Relaxed structures from a DFT study of Os on Nb's site at the 1/2⟨111⟩ edge dislocation in Nb (Im-3m)

They can include metastable forms and reference structures, such as a clean host or a free molecule. Learned potentials proposed many of the starting structures, and made any amorphous part.

The defect in the dipole's cell (Nb413Os), relaxed in PBEsol with the first 233 atoms held:
414
Lattice="32.6508 0 0 0.5205 27.8185 -2.6723 0 0 8.0168" pbc="T T T"
Nb 3.41 17.716 -1.375
Nb 6.192 17.789 -1.361
Nb 11.954 26.943 -1.353
Nb 9.033 27.004 -1.351
Nb 8.995 17.804 -1.336
Nb 3.279 22.367 -1.34
Nb 6.155 22.422 -1.344
Nb 9.017 22.437 -1.348
Nb 32.827 26.71 -1.335
Nb 3.171 26.859 -1.346
Nb 6.121 26.969 -1.348
Nb 3.302 5.685 -0.053
Nb 6.39 5.885 -0.086
Nb 30.233 0.993 -0.014
Nb 0.581 1.146 -0.026
Nb 15.481 1.141 0.003
Nb 3.584 1.307 -0.032
Nb 12.477 1.31 0.004
Nb 6.557 1.438 -0.029
Nb 9.505 1.443 -0.002
Nb 21.5 5.403 -0.008
Nb 24.36 5.384 -0.013
Nb 27.224 5.407 -0.016
Nb 18.624 5.462 0.002
Nb 30.104 5.469 -0.021
Nb 0.351 5.561 -0.037
Nb 15.724 5.557 0.021
Nb 12.765 5.692 0.037
Nb 29.946 10.129 0.016
Nb 32.67 10.267 0.012
Nb 2.693 10.448 0
Nb 13.425 10.468 -0.014
Nb 5.356 10.669 -0.003
Nb 10.761 10.688 -0.009
Nb 8.059 10.792 -0.005
Nb 2.559 15.285 -0.034
Nb 5.293 15.411 -0.029
Nb 10.831 15.423 0.014
Nb 8.061 15.461 -0.008
Nb 2.405 20.04 -0.023
Nb 5.227 20.105 -0.019
Nb 8.063 20.132 -0.009
Nb 10.899 20.116 -0.001
Nb 2.25 24.59 0.007
Nb 5.172 24.683 -0.001
Nb 8.065 24.728 -0.011
Nb 10.952 24.707 -0.021
Nb 9.659 5.895 0.06
Nb 4.67 8.166 1.25
Nb 7.227 8.385 1.241
Nb 20.5 3.145 1.339
Nb 23.394 3.094 1.328
Nb 26.281 3.11 1.319
Nb 17.57 3.249 1.349
Nb 29.187 3.184 1.31
Nb 32.135 3.3 1.299
Nb 2.482 3.455 1.286
Nb 5.515 3.633 1.29
Nb 8.533 3.694 1.328
Nb 20.587 7.726 1.312
Nb 23.418 7.691 1.316
Nb 26.255 7.699 1.328
Nb 29.085 7.746 1.334
Nb 17.778 7.8 1.318
Nb 31.895 7.833 1.331
Nb 15.009 7.916 1.344
Nb 2.006 7.959 1.305
Nb 1.711 12.812 1.332
Nb 4.395 12.996 1.317
Nb 12.624 12.958 1.338
Nb 7.131 13.103 1.322
Nb 9.905 13.091 1.343
Nb 1.579 17.634 1.296
Nb 4.333 17.747 1.3
Nb 7.125 17.8 1.319
Nb 9.928 17.796 1.343
Nb 1.353 22.313 1.34
Nb 4.239 22.39 1.33
Nb 7.11 22.431 1.327
Nb 9.97 22.432 1.323
Nb 1.178 26.762 1.334
Nb 4.16 26.903 1.324
Nb 12.938 26.906 1.319
Nb 7.095 26.991 1.324
Nb 10.002 26.994 1.32
Nb 14.587 3.4 1.363
Nb 11.556 3.588 1.361
Nb 12.324 8.103 1.392
Nb 9.76 8.363 1.449
Nb 1.583 1.199 2.643
Nb 4.579 1.356 2.639
Nb 7.54 1.46 2.65
Nb 31.067 5.497 2.647
Nb 1.327 5.598 2.631
Nb 4.307 5.744 2.611
Nb 7.445 5.911 2.619
Nb 0.761 15.171 2.644
Nb 3.465 15.334 2.638
Nb 6.213 15.436 2.649
Nb 3.344 20.066 2.65
Nb 11.918 24.685 2.648
Nb 31.23 1.042 2.654
Nb 13.477 1.254 2.675
Nb 10.491 1.409 2.674
Nb 19.585 5.438 2.669
Nb 22.454 5.392 2.662
Nb 25.314 5.388 2.658
Nb 28.182 5.424 2.655
Nb 16.697 5.521 2.687
Nb 13.761 5.641 2.702
Nb 10.708 5.841 2.738
Nb 30.86 10.171 2.688
Nb 0.913 10.322 2.68
Nb 14.311 10.4 2.653
Nb 3.578 10.52 2.668
Nb 11.655 10.622 2.663
Nb 6.257 10.727 2.669
Nb 8.96 10.781 2.669
Nb 11.748 15.392 2.689
Nb 8.987 15.458 2.673
Nb 6.172 20.118 2.656
Nb 9.008 20.131 2.667
Nb 32.925 24.504 2.688
Nb 3.228 24.626 2.676
Nb 6.139 24.705 2.668
Nb 9.026 24.729 2.659
Nb 5.519 8.267 3.889
Nb 21.468 3.121 4.008
Nb 24.356 3.092 3.997
Nb 27.246 3.13 3.988
Nb 18.552 3.208 4.018
Nb 30.165 3.218 3.98
Nb 0.478 3.348 3.967
Nb 15.587 3.345 4.031
Nb 3.492 3.516 3.958
Nb 12.568 3.525 4.036
Nb 6.523 3.672 3.973
Nb 9.539 3.677 4.014
Nb 21.529 7.71 3.985
Nb 24.364 7.689 3.992
Nb 27.2 7.711 4.003
Nb 18.711 7.77 3.987
Nb 30.025 7.771 4.008
Nb 0.172 7.871 3.996
Nb 15.926 7.873 4.006
Nb 2.905 8.016 3.965
Nb 13.208 8.029 4.043
Nb 8.07 8.384 3.988
Nb 32.579 12.689 4.011
Nb 2.602 12.876 4
Nb 5.299 13.046 3.986
Nb 8.057 13.111 4.001
Nb 10.819 13.059 4.019
Nb 2.492 17.678 3.969
Nb 5.261 17.772 3.977
Nb 8.06 17.805 4
Nb 10.86 17.782 4.021
Nb 2.317 22.342 4.008
Nb 5.198 22.408 4.001
Nb 8.063 22.436 3.999
Nb 10.923 22.423 3.994
Nb 31.825 26.657 4.012
Nb 2.176 26.812 4.002
Nb 5.144 26.94 3.997
Nb 13.928 26.86 3.991
Nb 8.065 27.003 3.995
Nb 10.976 26.972 3.992
Nb 10.613 8.295 4.126
Nb 29.24 0.946 5.333
Nb 32.231 1.093 5.322
Nb 14.479 1.197 5.348
Nb 2.585 1.254 5.315
Nb 5.571 1.402 5.312
Nb 11.483 1.362 5.349
Nb 8.523 1.462 5.334
Nb 20.543 5.418 5.339
Nb 23.407 5.386 5.333
Nb 26.268 5.395 5.329
Nb 29.142 5.445 5.326
Nb 32.032 5.528 5.313
Nb 2.31 5.639 5.299
Nb 5.342 5.82 5.266
Nb 15.199 10.337 5.321
Nb 1.804 10.383 5.349
Nb 12.541 10.544 5.335
Nb 4.464 10.599 5.34
Nb 9.86 10.743 5.339
Nb 7.158 10.771 5.339
Nb 1.658 15.23 5.313
Nb 4.376 15.377 5.312
Nb 7.136 15.454 5.328
Nb 1.47 20.009 5.324
Nb 4.285 20.088 5.324
Nb 7.117 20.128 5.332
Nb 9.954 20.126 5.343
Nb 4.203 24.656 5.346
Nb 7.102 24.72 5.337
Nb 9.988 24.722 5.328
Nb 17.661 5.49 5.352
Nb 14.746 5.596 5.37
Nb 11.752 5.76 5.393
Nb 8.58 5.912 5.356
Nb 31.768 10.217 5.36
Nb 9.91 15.445 5.353
Nb 1.266 24.55 5.356
Nb 31.147 3.257 6.648
Nb 1.477 3.4 6.634
Nb 4.504 3.579 6.631
Nb 3.794 8.084 6.621
Nb 6.368 8.347 6.551
Nb 22.432 3.104 6.676
Nb 25.318 3.097 6.667
Nb 19.529 3.174 6.687
Nb 28.215 3.155 6.657
Nb 16.581 3.294 6.699
Nb 13.58 3.459 6.709
Nb 10.547 3.64 6.699
Nb 7.53 3.692 6.659
Nb 19.647 7.746 6.658
Nb 22.473 7.699 6.658
Nb 25.31 7.691 6.669
Nb 28.143 7.726 6.677
Nb 16.848 7.834 6.669
Nb 30.961 7.8 6.679
Nb 1.093 7.912 6.66
Nb 14.101 7.968 6.701
Nb 8.903 8.386 6.742
Nb 0.82 12.751 6.68
Nb 3.497 12.938 6.667
Nb 11.725 13.014 6.689
Nb 6.211 13.083 6.66
Nb 8.982 13.107 6.681
Nb 11.458 8.194 6.768
Nb 25.278 17.071 -1.352
Nb 27.971 17.214 -1.354
Nb 30.635 17.42 -1.365
Nb 0.67 17.586 -1.375
Nb 23.824 21.889 -1.404
Nb 20.689 22.047 -1.404
Nb 17.682 22.236 -1.38
Nb 14.759 22.347 -1.365
Nb 11.879 22.413 -1.353
Nb 20.933 26.458 -1.359
Nb 17.938 26.637 -1.362
Nb 14.93 26.808 -1.357
Nb 22.578 17.1 -1.345
Nb 19.897 17.302 -1.347
Nb 17.236 17.505 -1.334
Nb 14.541 17.659 -1.32
Nb 11.787 17.762 -1.32
Nb 27.079 21.981 -1.28
Nb 30.116 22.167 -1.313
Nb 33.041 22.28 -1.327
Nb 23.884 26.348 -1.348
Nb 26.836 26.408 -1.325
Nb 29.822 26.554 -1.328
Nb 21.82 19.51 -0.083
Nb 24.346 0.81 -0.007
Nb 21.438 0.851 -0.002
Nb 27.266 0.87 -0.012
Nb 18.487 0.973 -0.002
Nb 21.576 10.05 -0.038
Nb 24.371 10.021 -0.018
Nb 27.171 10.045 0.004
Nb 18.809 10.138 -0.042
Nb 16.093 10.279 -0.03
Nb 24.388 14.724 -0.021
Nb 21.627 14.786 -0.033
Nb 27.137 14.775 -0.006
Nb 18.917 14.943 -0.024
Nb 29.836 14.93 -0.015
Nb 16.25 15.133 0
Nb 32.515 15.112 -0.026
Nb 13.564 15.304 0.014
Nb 24.356 19.474 0.033
Nb 19.225 19.806 -0.046
Nb 29.536 19.789 0.019
Nb 32.262 19.933 -0.013
Nb 16.5 19.966 -0.017
Nb 13.714 20.065 -0.002
Nb 22.881 24.124 -0.032
Nb 25.895 24.136 0.006
Nb 19.856 24.294 -0.049
Nb 28.924 24.293 0.027
Nb 16.836 24.49 -0.046
Nb 31.935 24.46 0.02
Nb 13.866 24.63 -0.033
Nb 26.92 19.546 0.101
Nb 20.694 12.448 1.292
Nb 23.452 12.378 1.308
Nb 26.223 12.389 1.331
Nb 28.973 12.476 1.344
Nb 17.977 12.587 1.301
Nb 31.682 12.631 1.34
Nb 15.299 12.769 1.318
Nb 23.468 17.088 1.333
Nb 26.172 17.115 1.315
Nb 20.767 17.205 1.32
Nb 28.86 17.293 1.318
Nb 18.118 17.446 1.337
Nb 31.526 17.48 1.304
Nb 15.441 17.612 1.348
Nb 21.743 21.926 1.251
Nb 25.047 21.932 1.35
Nb 18.66 22.183 1.282
Nb 15.718 22.317 1.298
Nb 12.834 22.396 1.315
Nb 24.867 26.35 1.336
Nb 21.924 26.402 1.313
Nb 27.829 26.455 1.349
Nb 18.943 26.571 1.314
Nb 30.826 26.608 1.343
Nb 15.933 26.752 1.315
Nb 12.707 17.735 1.354
Nb 28.13 22.065 1.377
Nb 31.094 22.21 1.354
Nb 22.506 10.036 2.639
Nb 19.727 10.103 2.629
Nb 16.99 10.228 2.637
Nb 22.537 14.752 2.64
Nb 19.817 14.888 2.644
Os 22.65 19.365 2.571
Nb 20.132 19.726 2.607
Nb 17.411 19.928 2.645
Nb 20.877 24.209 2.618
Nb 17.838 24.428 2.624
Nb 14.848 24.59 2.636
Nb 22.412 0.828 2.67
Nb 25.315 0.821 2.664
Nb 19.479 0.922 2.671
Nb 28.248 0.905 2.662
Nb 16.489 1.081 2.675
Nb 25.305 10.024 2.662
Nb 28.1 10.068 2.682
Nb 25.303 14.736 2.658
Nb 28.04 14.823 2.664
Nb 30.728 14.993 2.652
Nb 17.141 15.075 2.667
Nb 14.463 15.252 2.684
Nb 25.156 19.472 2.738
Nb 27.765 19.65 2.737
Nb 30.424 19.847 2.68
Nb 0.535 19.973 2.655
Nb 14.647 20.039 2.669
Nb 11.84 20.104 2.672
Nb 23.881 24.104 2.656
Nb 26.904 24.179 2.697
Nb 29.933 24.356 2.702
Nb 22.754 21.825 3.847
Nb 19.658 22.13 3.941
Nb 21.61 12.418 3.969
Nb 24.374 12.371 3.988
Nb 27.143 12.407 4.008
Nb 18.881 12.539 3.967
Nb 29.881 12.523 4.016
Nb 16.191 12.708 3.984
Nb 13.518 12.896 4.003
Nb 24.39 17.05 3.984
Nb 21.682 17.178 3.973
Nb 27.079 17.155 3.984
Nb 19.009 17.378 3.999
Nb 29.746 17.358 3.985
Nb 32.422 17.535 3.972
Nb 16.34 17.564 4.016
Nb 13.627 17.699 4.027
Nb 29.13 22.124 4.045
Nb 32.072 22.246 4.024
Nb 16.69 22.279 3.965
Nb 13.796 22.375 3.985
Nb 22.903 26.364 3.991
Nb 25.846 26.368 4.017
Nb 19.944 26.511 3.987
Nb 28.821 26.501 4.02
Nb 16.936 26.695 3.984
Nb 26.065 21.926 4.066
Nb 20.969 19.642 5.225
Nb 23.378 0.813 5.34
Nb 26.288 0.843 5.334
Nb 20.462 0.881 5.344
Nb 17.491 1.024 5.345
Nb 23.437 10.024 5.318
Nb 26.239 10.03 5.342
Nb 20.649 10.073 5.302
Nb 17.896 10.181 5.304
Nb 23.458 14.733 5.322
Nb 26.228 14.74 5.338
Nb 20.719 14.833 5.315
Nb 28.941 14.871 5.333
Nb 18.034 15.011 5.332
Nb 31.621 15.052 5.321
Nb 23.518 19.407 5.26
Nb 18.328 19.872 5.3
Nb 31.343 19.892 5.341
Nb 15.575 20.006 5.338
Nb 12.778 20.088 5.345
Nb 24.879 24.11 5.333
Nb 21.878 24.159 5.299
Nb 18.848 24.365 5.297
Nb 15.842 24.541 5.304
Nb 12.89 24.661 5.316
Nb 29.024 10.095 5.357
Nb 15.359 15.195 5.35
Nb 12.657 15.352 5.362
Nb 26.062 19.476 5.441
Nb 28.642 19.721 5.382
Nb 27.911 24.228 5.374
Nb 30.938 24.408 5.371
Nb 22.529 12.397 6.646
Nb 19.781 12.486 6.636
Nb 25.302 12.37 6.669
Nb 28.062 12.436 6.686
Nb 17.082 12.646 6.65
Nb 30.784 12.573 6.687
Nb 14.409 12.831 6.668

The defect in the dipole's cell (Nb413Os), relaxed in PBEsol with the first 232 atoms held:
414
Lattice="32.6508 0 0 0.5205 27.8185 -2.6723 0 0 8.0168" pbc="T T T"
Nb 3.41 17.716 -1.375
Nb 6.192 17.789 -1.361
Nb 11.879 22.409 -1.353
Nb 11.954 26.943 -1.353
Nb 9.033 27.004 -1.351
Nb 14.547 17.658 -1.321
Nb 8.995 17.804 -1.336
Nb 11.789 17.762 -1.32
Nb 6.155 22.422 -1.344
Nb 9.017 22.437 -1.348
Nb 3.171 26.859 -1.346
Nb 6.121 26.969 -1.348
Nb 3.302 5.685 -0.053
Nb 6.39 5.885 -0.086
Nb 15.481 1.141 0.003
Nb 3.584 1.307 -0.032
Nb 12.477 1.31 0.004
Nb 6.557 1.438 -0.029
Nb 9.505 1.443 -0.002
Nb 21.5 5.403 -0.008
Nb 27.224 5.407 -0.016
Nb 18.624 5.462 0.002
Nb 30.104 5.469 -0.021
Nb 0.351 5.561 -0.037
Nb 15.724 5.557 0.021
Nb 12.765 5.692 0.037
Nb 21.573 10.046 -0.038
Nb 24.371 10.016 -0.019
Nb 27.172 10.042 0.006
Nb 18.805 10.137 -0.041
Nb 29.946 10.129 0.016
Nb 16.091 10.279 -0.03
Nb 32.67 10.267 0.012
Nb 2.693 10.448 0
Nb 13.425 10.468 -0.014
Nb 5.356 10.669 -0.003
Nb 10.761 10.688 -0.009
Nb 8.059 10.792 -0.005
Nb 2.559 15.285 -0.034
Nb 13.566 15.306 0.016
Nb 5.293 15.411 -0.029
Nb 10.831 15.423 0.014
Nb 8.061 15.461 -0.008
Nb 5.227 20.105 -0.019
Nb 8.063 20.132 -0.009
Nb 10.899 20.116 -0.001
Nb 13.72 20.061 -0.001
Nb 13.863 24.626 -0.031
Nb 5.172 24.683 -0.001
Nb 8.065 24.728 -0.011
Nb 10.952 24.707 -0.021
Nb 9.659 5.895 0.06
Nb 4.67 8.166 1.25
Nb 7.227 8.385 1.241
Nb 17.57 3.249 1.349
Nb 32.135 3.3 1.299
Nb 2.482 3.455 1.286
Nb 5.515 3.633 1.29
Nb 8.533 3.694 1.328
Nb 20.587 7.726 1.312
Nb 23.418 7.691 1.316
Nb 26.255 7.699 1.328
Nb 29.085 7.746 1.334
Nb 17.778 7.8 1.318
Nb 31.895 7.833 1.331
Nb 15.009 7.916 1.344
Nb 2.006 7.959 1.305
Nb 17.977 12.588 1.302
Nb 31.684 12.628 1.341
Nb 1.711 12.812 1.332
Nb 15.299 12.77 1.318
Nb 4.395 12.996 1.317
Nb 12.624 12.958 1.338
Nb 7.131 13.103 1.322
Nb 9.905 13.091 1.343
Nb 4.333 17.747 1.3
Nb 7.125 17.8 1.319
Nb 9.928 17.796 1.343
Nb 4.239 22.39 1.33
Nb 7.11 22.431 1.327
Nb 9.97 22.432 1.323
Nb 12.837 22.391 1.317
Nb 4.16 26.903 1.324
Nb 12.938 26.906 1.319
Nb 7.095 26.991 1.324
Nb 10.002 26.994 1.32
Nb 14.587 3.4 1.363
Nb 11.556 3.588 1.361
Nb 12.324 8.103 1.392
Nb 9.76 8.363 1.449
Nb 12.713 17.734 1.354
Nb 1.583 1.199 2.643
Nb 4.579 1.356 2.639
Nb 7.54 1.46 2.65
Nb 31.067 5.497 2.647
Nb 1.327 5.598 2.631
Nb 4.307 5.744 2.611
Nb 7.445 5.911 2.619
Nb 22.504 10.029 2.639
Nb 19.723 10.1 2.63
Nb 16.988 10.227 2.637
Nb 3.465 15.334 2.638
Nb 6.213 15.436 2.649
Nb 11.918 24.685 2.648
Nb 13.477 1.254 2.675
Nb 10.491 1.409 2.674
Nb 19.585 5.438 2.669
Nb 22.454 5.392 2.662
Nb 28.182 5.424 2.655
Nb 16.697 5.521 2.687
Nb 13.761 5.641 2.702
Nb 10.708 5.841 2.738
Nb 25.306 10.019 2.662
Nb 28.101 10.064 2.683
Nb 30.86 10.171 2.688
Nb 0.913 10.322 2.68
Nb 14.311 10.4 2.653
Nb 3.578 10.52 2.668
Nb 11.655 10.622 2.663
Nb 6.257 10.727 2.669
Nb 8.96 10.781 2.669
Nb 14.467 15.253 2.684
Nb 11.748 15.392 2.689
Nb 8.987 15.458 2.673
Nb 6.172 20.118 2.656
Nb 9.008 20.131 2.667
Nb 11.842 20.102 2.672
Nb 6.139 24.705 2.668
Nb 9.026 24.729 2.659
Nb 5.519 8.267 3.889
Nb 0.478 3.348 3.967
Nb 15.587 3.345 4.031
Nb 3.492 3.516 3.958
Nb 12.568 3.525 4.036
Nb 6.523 3.672 3.973
Nb 9.539 3.677 4.014
Nb 21.529 7.71 3.985
Nb 24.364 7.689 3.992
Nb 27.2 7.711 4.003
Nb 18.711 7.77 3.987
Nb 30.025 7.771 4.008
Nb 0.172 7.871 3.996
Nb 15.926 7.873 4.006
Nb 2.905 8.016 3.965
Nb 13.208 8.029 4.043
Nb 8.07 8.384 3.988
Nb 16.19 12.708 3.986
Nb 32.579 12.689 4.011
Nb 2.602 12.876 4
Nb 13.518 12.897 4.004
Nb 5.299 13.046 3.986
Nb 8.057 13.111 4.001
Nb 10.819 13.059 4.019
Nb 13.632 17.699 4.026
Nb 5.261 17.772 3.977
Nb 8.06 17.805 4
Nb 10.86 17.782 4.021
Nb 5.198 22.408 4.001
Nb 8.063 22.436 3.999
Nb 10.923 22.423 3.994
Nb 13.797 22.369 3.985
Nb 5.144 26.94 3.997
Nb 13.928 26.86 3.991
Nb 8.065 27.003 3.995
Nb 10.976 26.972 3.992
Nb 10.613 8.295 4.126
Nb 14.479 1.197 5.348
Nb 2.585 1.254 5.315
Nb 5.571 1.402 5.312
Nb 11.483 1.362 5.349
Nb 8.523 1.462 5.334
Nb 20.543 5.418 5.339
Nb 26.268 5.395 5.329
Nb 29.142 5.445 5.326
Nb 32.032 5.528 5.313
Nb 2.31 5.639 5.299
Nb 5.342 5.82 5.266
Nb 23.437 10.02 5.318
Nb 26.24 10.027 5.343
Nb 20.645 10.069 5.304
Nb 17.893 10.18 5.306
Nb 15.199 10.337 5.321
Nb 1.804 10.383 5.349
Nb 12.541 10.544 5.335
Nb 4.464 10.599 5.34
Nb 9.86 10.743 5.339
Nb 7.158 10.771 5.339
Nb 1.658 15.23 5.313
Nb 4.376 15.377 5.312
Nb 7.136 15.454 5.328
Nb 4.285 20.088 5.324
Nb 7.117 20.128 5.332
Nb 9.954 20.126 5.343
Nb 12.782 20.083 5.344
Nb 4.203 24.656 5.346
Nb 7.102 24.72 5.337
Nb 9.988 24.722 5.328
Nb 12.888 24.658 5.317
Nb 17.661 5.49 5.352
Nb 14.746 5.596 5.37
Nb 11.752 5.76 5.393
Nb 8.58 5.912 5.356
Nb 29.026 10.093 5.359
Nb 31.768 10.217 5.36
Nb 15.363 15.196 5.351
Nb 9.91 15.445 5.353
Nb 12.66 15.353 5.362
Nb 1.477 3.4 6.634
Nb 4.504 3.579 6.631
Nb 3.794 8.084 6.621
Nb 6.368 8.347 6.551
Nb 16.581 3.294 6.699
Nb 13.58 3.459 6.709
Nb 10.547 3.64 6.699
Nb 7.53 3.692 6.659
Nb 19.647 7.746 6.658
Nb 22.473 7.699 6.658
Nb 25.31 7.691 6.669
Nb 28.143 7.726 6.677
Nb 16.848 7.834 6.669
Nb 30.961 7.8 6.679
Nb 1.093 7.912 6.66
Nb 14.101 7.968 6.701
Nb 8.903 8.386 6.742
Nb 17.082 12.647 6.652
Nb 0.82 12.751 6.68
Nb 14.409 12.833 6.669
Nb 3.497 12.938 6.667
Nb 11.725 13.014 6.689
Nb 6.211 13.083 6.66
Nb 8.982 13.107 6.681
Nb 11.458 8.194 6.768
Nb 22.586 17.095 -1.36
Nb 27.971 17.195 -1.352
Nb 19.905 17.294 -1.358
Nb 30.641 17.415 -1.353
Nb 0.673 17.588 -1.369
Nb 23.841 21.96 -1.363
Nb 20.696 22.064 -1.421
Nb 17.689 22.238 -1.391
Nb 14.762 22.343 -1.369
Nb 20.932 26.475 -1.368
Nb 17.932 26.639 -1.364
Nb 14.928 26.806 -1.357
Nb 25.276 17.089 -1.349
Nb 17.242 17.503 -1.34
Nb 30.073 22.16 -1.288
Nb 33.026 22.281 -1.317
Nb 3.276 22.368 -1.338
Nb 23.898 26.369 -1.347
Nb 26.842 26.413 -1.332
Nb 29.817 26.546 -1.325
Nb 32.822 26.705 -1.333
Nb 27.006 21.961 -1.248
Nb 21.823 19.515 -0.161
Nb 19.235 19.809 -0.07
Nb 19.859 24.301 -0.06
Nb 16.837 24.488 -0.051
Nb 24.352 0.821 -0.009
Nb 21.436 0.863 -0.001
Nb 27.273 0.877 -0.015
Nb 18.482 0.974 -0.003
Nb 30.234 0.989 -0.015
Nb 0.581 1.144 -0.027
Nb 24.36 5.385 -0.013
Nb 24.382 14.735 -0.017
Nb 21.629 14.779 -0.033
Nb 27.13 14.777 -0.005
Nb 18.928 14.943 -0.022
Nb 29.837 14.922 -0.008
Nb 16.254 15.133 -0.001
Nb 32.518 15.111 -0.024
Nb 24.381 19.57 0.003
Nb 29.532 19.776 0.049
Nb 32.256 19.937 0.001
Nb 2.402 20.043 -0.019
Nb 16.512 19.965 -0.024
Nb 25.869 24.11 0.036
Nb 22.872 24.162 -0.043
Nb 28.891 24.265 0.039
Nb 31.917 24.446 0.029
Nb 2.244 24.588 0.01
Nb 26.942 19.512 0.119
Nb 21.803 21.962 1.216
Nb 20.5 3.142 1.34
Nb 23.394 3.097 1.329
Nb 26.283 3.111 1.319
Nb 29.191 3.185 1.31
Nb 20.695 12.443 1.295
Nb 23.453 12.374 1.311
Nb 26.219 12.386 1.331
Nb 28.97 12.473 1.345
Nb 23.487 17.086 1.31
Nb 26.174 17.116 1.325
Nb 20.792 17.209 1.32
Nb 28.862 17.264 1.32
Nb 18.131 17.441 1.326
Nb 31.533 17.476 1.314
Nb 1.579 17.635 1.298
Nb 15.452 17.612 1.347
Os 24.931 22.039 1.333
Nb 18.676 22.19 1.27
Nb 1.349 22.314 1.347
Nb 15.727 22.314 1.294
Nb 21.93 26.41 1.315
Nb 24.874 26.365 1.332
Nb 27.823 26.437 1.342
Nb 18.943 26.574 1.309
Nb 30.814 26.595 1.343
Nb 1.172 26.758 1.334
Nb 15.931 26.75 1.313
Nb 27.998 22.014 1.419
Nb 31.069 22.204 1.37
Nb 22.689 19.446 2.531
Nb 22.543 14.75 2.644
Nb 19.823 14.878 2.644
Nb 0.762 15.17 2.644
Nb 20.127 19.733 2.578
Nb 17.433 19.921 2.635
Nb 23.904 24.086 2.62
Nb 20.877 24.232 2.61
Nb 17.837 24.429 2.615
Nb 14.848 24.585 2.635
Nb 22.415 0.832 2.669
Nb 25.325 0.828 2.658
Nb 19.473 0.925 2.671
Nb 28.254 0.902 2.658
Nb 31.23 1.038 2.654
Nb 16.485 1.08 2.674
Nb 25.314 5.388 2.658
Nb 25.3 14.738 2.659
Nb 28.04 14.813 2.67
Nb 30.733 14.984 2.659
Nb 17.145 15.072 2.665
Nb 25.233 19.568 2.689
Nb 30.436 19.839 2.703
Nb 0.533 19.975 2.664
Nb 14.655 20.037 2.666
Nb 3.342 20.069 2.652
Nb 26.899 24.184 2.702
Nb 29.907 24.333 2.708
Nb 32.912 24.5 2.694
Nb 3.224 24.625 2.678
Nb 27.814 19.574 2.784
Nb 22.788 21.921 3.893
Nb 19.678 22.137 3.927
Nb 21.466 3.118 4.008
Nb 24.355 3.091 3.996
Nb 27.247 3.128 3.987
Nb 18.552 3.205 4.018
Nb 30.165 3.216 3.98
Nb 21.611 12.409 3.97
Nb 24.374 12.368 3.99
Nb 27.139 12.405 4.009
Nb 18.878 12.533 3.969
Nb 29.88 12.518 4.018
Nb 21.69 17.144 3.991
Nb 24.385 17.074 3.986
Nb 27.073 17.138 3.997
Nb 29.753 17.343 3.998
Nb 19.018 17.372 3.993
Nb 32.428 17.533 3.982
Nb 16.351 17.561 4.012
Nb 2.49 17.68 3.97
Nb 25.991 21.964 4.025
Nb 32.048 22.246 4.032
Nb 2.312 22.343 4.013
Nb 16.706 22.278 3.957
Nb 22.908 26.392 3.991
Nb 25.849 26.377 4.008
Nb 19.939 26.522 3.98
Nb 28.822 26.501 4.024
Nb 16.932 26.694 3.982
Nb 31.823 26.655 4.016
Nb 2.173 26.809 4.003
Nb 29.073 22.1 4.057
Nb 20.988 19.642 5.212
Nb 23.38 0.821 5.342
Nb 26.292 0.842 5.332
Nb 20.459 0.884 5.342
Nb 29.241 0.943 5.329
Nb 17.485 1.025 5.343
Nb 32.231 1.09 5.321
Nb 23.407 5.386 5.332
Nb 23.462 14.733 5.324
Nb 26.217 14.749 5.333
Nb 20.722 14.82 5.311
Nb 28.942 14.86 5.341
Nb 18.037 15.009 5.331
Nb 31.624 15.05 5.325
Nb 23.552 19.468 5.252
Nb 18.341 19.872 5.291
Nb 1.464 20.013 5.33
Nb 15.588 20.004 5.33
Nb 24.884 24.133 5.336
Nb 21.884 24.186 5.285
Nb 18.851 24.372 5.284
Nb 15.842 24.539 5.3
Nb 26.072 19.49 5.438
Nb 28.651 19.701 5.422
Nb 31.337 19.894 5.361
Nb 27.883 24.217 5.384
Nb 30.908 24.396 5.379
Nb 1.254 24.545 5.361
Nb 31.148 3.256 6.647
Nb 22.532 12.387 6.649
Nb 19.783 12.483 6.64
Nb 22.429 3.105 6.675
Nb 25.317 3.1 6.665
Nb 19.525 3.174 6.687
Nb 28.215 3.152 6.655
Nb 25.299 12.372 6.669
Nb 28.057 12.435 6.687
Nb 30.783 12.572 6.689
